Simulation summary

Al4 Ir5 W1 [P4/mmm] by DFT-PBEsol -> minimum optical phonon frequency ω_min at the Γ point (imaginary modes negative) 60.63 cm-1
Pt2 Si1 [I4/mmm], Zn-for-Pt substitution (Zn_{Pt}), 12.5% Zn doping by PBEsol+SOC -> density of electronic states g(E) within roughly 0.4 eV on either side of the Fermi level 0.347 states/eV per atom
Co1 Mn1 Pt6 [P4/mmm] by DFT (r2SCAN) (remark: not the ground state) -> density of electronic states g(E) within roughly 0.4 eV on either side of the Fermi level 0.730 states/eV per atom, spin polarization ratio near the Fermi energy -2.83 %, largest on-site spin moment 4.174 Bohr magnetons
InSiS3, neutral Si-on-In antisite in a sheet, 30-atom cell by DFT (r2SCAN) -> net spin magnetic moment per cell 1 Bohr magnetons, largest on-site spin moment 0.221 Bohr magnetons
BaSr2CaO4 [P4/mmm] by rigid-ion Morse (force field) -> B_0 74 GPa
Ga1 Ir4 Ti1 Zn2 [P4/mmm], neutral Ti on the Ir site (Ti_{Ir}), pure-element reservoirs, 32-atom supercell by DFT-PBEsol -> formation energy 0.61 eV
Ba2 Ga3 Si1 [P-6m2], Sb-for-Si substitution (Sb_{Si}), site fraction 1/4 by hybrid DFT (HSE06) -> density of electronic states g(E) within roughly 0.4 eV on either side of the Fermi level 0.374 states/eV per atom
CrB-type YSi [Cmcm], (001) surface, 5.7 Å film by DFT (r2SCAN) -> average nearest-neighbor distance 2.690 Å, slab thickness between the outermost nuclei 3.961 Å, smallest interatomic separation 2.410 Å
Al4 As2 In1 Sb3 [Cm] by DFT (r2SCAN) -> cell volume per atom 27.8 Å³/atom
Nb5 Ru3 [P4/mmm], neutral Nb vacancy (V_{Nb}) (site 3 of 3), 32-atom supercell by hybrid DFT (HSE06) -> density of electronic states g(E) within roughly 0.4 eV on either side of the Fermi level 0.688 states/eV per atom
Sr2InSbO6 [P21/c], S substituting for O (site 3 of 3), 1 in 24 by DFT (r2SCAN) -> energy of substitution 3.69 eV
Ag3 Cu2 [P4/nmm] by hybrid DFT (HSE06) (remark: doubtful: it includes the strain energy of another functional's geometry) -> ΔH_f 0.04 eV/atom